Computed values

Crystal & Symmetry & System & Method & Remark & Surface energy σ [J m⁻²] \\
\hline
CuHf₅Zn₄(110) surface & No. 123 & 9.2 Å thick & HSE & doubtful: it includes the strain energy of another functional's geometry & 1.91 \\